Calculated properties

crystal  space group  theory  heat of formation [eV/atom]
tetragonal CuSnBi  I4mm, No. 107  rev-vdW-DF2  0.1